DFT results

At the DFT-PBEsol level, NbMo3C2N2 (space group #156) shows an E_f of -0.50 eV per atom.